compound  symmetry  method  formation energy referenced to the I-42m phases of K2CdGeSe4 and K2CdGeS4 [meV atom⁻¹]
K2CdGeSe3S  Cm  r²SCAN  3.199